DFT results

Si(100)-(2×1) with the dangling bond of each dimer atom saturated by H, band of the wag of H bonded to two B (mixed with the motion of the slab's own bonds; Si-B stretch of BH bonded to B and Si; the lower in wavenumber of 2 such; one mode per cell) at the reacting site after the step Si-H* + B2H6 → Si-B2H5* + H2, 1.2 nm² cell | r²SCAN+rVV10 (remark: the product may have lower forms) | harmonic wavenumber 487 cm-1 | harmonic wavenumber with D in place of H 418 cm-1
SiO2(101) (α-cristobalite, 4.9 single silanols/nm²), band of the symmetric Si-Cl stretch of Cl bonded to Si (one mode per cell) at the reacting site after the step O-SiMe3* + SiCl4 → O-SiCl3* + SiMe3Cl (earlier: SiMe3(NMe2) binds at O-H and loses NMe2 as HNMe2), 1.6 nm² cell | HSE06-D3(BJ) (remark: such values missed their lab check in r2SCAN+rVV10; the product may have lower forms; less sure, as it couples to atoms that were held) | harmonic wavenumber 460 cm-1
pristine Rh(111), band of the in-plane vibration of H bonded to three Rh (the lower in wavenumber of 2 such; one mode per cell) at the reacting site before the step NMe2* + H* → HNMe2 (earlier: HNMe2 dissociates at a bond to H), 1.0 nm² cell | rev-vdW-DF2 (remark: such values missed their lab check in r2SCAN+rVV10) | harmonic wavenumber 698 cm-1
pristine Ru(0001), band of the scissor of CH2 bonded to C and Zn (one mode per cell) at the reacting site after the step ZnEt2 → ZnEt* + Et*, 1.0 nm² cell | GGA-PBEsol (remark: such values missed their lab check in r2SCAN+rVV10; the product may have lower forms) | harmonic wavenumber 1373 cm-1
pristine Ir(111), band of the in-plane vibration of H bonded to three Ir (the lower in wavenumber of 2 such; one mode per cell) at the reacting site before the step SiH3* → SiH2* + H* (earlier: SiH4 dissociates at its bond to H), 1.0 nm² cell | r²SCAN+rVV10 (remark: such values missed their lab check in r2SCAN+rVV10; one H had left the Si atom beforehand, which the equation doesn't show) | harmonic wavenumber 480 cm-1 | harmonic wavenumber with D in place of H 341 cm-1
a-InGaZnO4 terminated by OH at an areal density of 6.9 nm⁻², band of the antisymmetric Al-C stretch of CH3 bonded to Al (mixed with the skeletal bend at Al bonded to two C and two O; one mode per cell) at the reacting site after the step O-H* + AlMe3 → O-AlMe2* + CH4, 1.2 nm² cell | GGA-PBEsol (remark: such values missed their lab check in r2SCAN+rVV10; one small patch, and a learned potential made the glass; the product may have lower forms) | harmonic wavenumber 664 cm-1
β-Si3N4(0001) with 6.0 NH2 and 6.0 NH per nm², band of the N-C stretch of CH3 bonded to N (mixed with the C-C stretch of CH3 bonded to C; the lower in wavenumber of 2 such; one mode per cell) at the reacting site before the step N-Hf(NH2)(NEtMe)2* + NH3 → N-Hf(NH2)2(NEtMe)* + HNEtMe (earlier: Hf(NEtMe)4 binds at N-H and loses NEtMe as HNEtMe, then NH3 replaces the grafted group's NEtMe with NH2, releasing HNEtMe), 1.5 nm² cell | rev-vdW-DF2 (remark: such values missed their lab check in r2SCAN+rVV10) | harmonic wavenumber 980 cm-1
cubic Y2O3 (space group Ia-3), Al on Y's site next to N on O's site, charge +3, C1 symmetry, local vibrational mode: the highest of 6 | PBEsol at r²SCAN's lattice (remark: its lab check passed, but had no case like this) | harmonic wavenumber 895 cm-1
OH-covered monoclinic HfO2(-111) (2.3 terminal OH nm⁻², 2.3 bridging OH nm⁻²), band of the twist of CH2 bonded to C and Ga (mixed with the rock of CH3 bonded to C; the higher in wavenumber of 2 such; one mode per cell) at the reacting site after the step O-H* + GaEt3 → O-GaEt2* + C2H6, 1.3 nm² cell | r²SCAN+rVV10 (remark: such values missed their lab check in r2SCAN+rVV10; the product may have lower forms) | harmonic wavenumber 1253 cm-1 | harmonic wavenumber with D in place of H 974 cm-1
2H-WS2 (space group P63/mmc), N on S's site next to a vacancy of S, 2H polytype, at the measured lattice, charge -1, C1 symmetry, local vibrational mode: the 3rd highest of 4 | r²SCAN | harmonic wavenumber 551 cm-1 | harmonic wavenumber (¹⁵N in place of ¹⁴N at the defect's N) 533 cm-1
AlN(10-10) fully covered with Al–NH2 and N–H groups (one adsorbate per top-layer Al or N), band of the scissor of NH2 bonded to Hf (2 modes per cell) at the reacting site after the step N-H* + N-Hf(NH2)3* → (N)2Hf(NH2)2* + NH3 (earlier: HfCl4 binds at N-H and loses Cl as HCl, then NH3 replaces the grafted group's Cl with NH2, releasing HCl (three times)), 0.9 nm² cell | rev-vdW-DF2 (remark: the product may have lower forms) | harmonic wavenumber (intensity-weighted mean) 1486 cm-1
zincite (ZnO), Zn-site vacancy complexed with S replacing O, charge -2, Cs symmetry, local vibrational mode: the highest of 4 found about its light atoms, in a phonon gap | HSE06 at r²SCAN's lattice (remark: its lab check passed, but had no case like this) | harmonic wavenumber 353 cm-1